At the HSE06@PBE level, the (11-20) surface of Sn2GeSeTe2 in P3m1 (8.5 Å film) shows an electron affinity χ of 3.8 eV.